Simulation summary

The reaction O-H* + Nb(NtBu)(NEt2)3 → O-Nb(NtBu)(NEt2)2* + HNEt2 (first ligand exchange) on OH-terminated α-cristobalite SiO2(101) with 4.9 OH nm⁻² as single silanols (1.63 nm² cell) was studied in rev-vdW-DF2//r2SCAN+rVV10 (remark: not checked against measurements), where its adsorption energy before reaction (negative if bound) equals -1.24 eV, its reaction energy (from the separated reactants to the separated products) equals -1.44 eV, its reaction energy (from the separated reactants to the separated products, at the best site found) equals -1.63 eV, its reaction energy (from the separated reactants to the adsorbed products, before desorption) equals -1.75 eV and its desorption energy of the gaseous product equals 0.31 eV. The etch step (*Ge)3GeBr + Br(g) → (*Ge)2GeBr2 + *Ge• (Br• breaking the Ge-Ge back bond) on Ge(111), with one H on each top Ge atom (1.25 nm² cell) was studied in r2SCAN+rVV10 (remark: its electronic state is in doubt; the saddle covers only part of the step; the saddle may be that of another motion), where its Ge-Br distance at the transition state (a bond that the reaction forms) equals 2.94 Å, its Ge-Ge distance at the transition state (a bond that the reaction breaks) equals 2.49 Å and its lower bound on the transition state's imaginary frequency equals 46 cm-1. bond cleavage in CH3OH* to yield CH3O* and H* on Ru(10-15) with an acetylacetonate adlayer of 1.8 ligands nm⁻² (1.69 nm² cell, acac: acetylacetonate) was studied in optB88-vdW//rev-vdW-DF2 (remark: not checked against measurements), where its reaction energy (each species adsorbed separately) equals -0.56 eV. zinc blende Zn0.67Mg0.33O with Na on 8.33% of the cation sites and compensating vacancies on 4.17% of the O sites (stress-free, one quasi-random Zn28Mg16Na4O46 cell) was studied in HSE06 on r2SCAN+rVV10 geometries (remark: not checked against measurements), where its highest filled level relative to the wurtzite phase's (aligned at the anions) equals 0.10 eV and its lowest empty level relative to the wurtzite phase's (aligned at the anions) equals -0.13 eV. oxygen vacancy near the a-HfO2/a-InGaZn4O7 interface (1.8 Å into the amorphous InGaZn4O7 from interface 1) was studied in TASK (remark: one site in one model; one charge is only metastable; the glass itself may hold the carrier; a lower structure may be missing; the same calculation in HSE06 missed its lab check), where its transition level above valence band of amorphous InGaZn4O7 (+2/0) equals 2.43 eV. the second intermediate in the aqueous cleavage of the Si-H bond of SiF3-H by HF2⁻ with NH4⁺ (3 further explicit waters, etchant at 1 mol/L, its parts already together, associative path; at this point: adduct) was studied in ωB97M-V/SMD//B3LYP-D4, where its Si-H Wiberg bond order (bond to the leaving group) equals 0.79, its intrinsic atomic orbital charge on the central Si equals 1.74 e, its intrinsic atomic orbital charge on the leaving H equals -0.30 e and its Si-O Wiberg bond order (new bond) equals 0.34. Within RPBE//rev-vdW-DF2, H loss from adsorbed AlH(CH3)2 to give Al(CH3)2* and H* on the Al/Co termination of CoAl(110) after preadsorption of 3.3 CH2CHCH2/nm² (0.91 nm² cell) is found to have an activation barrier from the adsorbed reactant of 0.18 eV, a reverse activation barrier from the separately adsorbed products of 0.56 eV, an energy of the transition state relative to the gas-phase reactant of -0.98 eV and an energy of the transition state less that on the clean surface, both relative to the gas of 0.81 eV. Within detailed balance with unit sticking on r2SCAN+rVV10//rev-vdW-DF2, Rh(EtCp)(chd) adsorbed on Rh(100) (chd: 1,3-cyclohexadiene) (remark: the same calculation in rev-vdW-DF2 missed its lab check on binding energies) is found to have a log10 of the desorption rate constant in s⁻¹ (200 °C) of -7.5, a log10 of the desorption rate constant in s⁻¹ (300 °C) of -3.1 and a log10 of the desorption rate constant in s⁻¹ (400 °C) of -0.1.